r2SCAN run on stack of monoclinic HfO2(010) between TiN(001) electrodes with 3.7 more O per nm², interface #2 (remark: one small model of the interface; the same calculation in HSE06 failed its lab check) finished: electron barrier height ΦB,n at the electrode/oxide interface = 1.71 eV